First-principles data

Task: estimate the r2SCAN result for V<sub>4</sub>WMo<sub>3</sub>O<sub>22</sub> in Cc, no. 9.
Answer: mass density 4.34 g cm⁻³, decomposition energy (negative if stable) 23 meV per atom and cohesive energy 5.80 eV atom⁻¹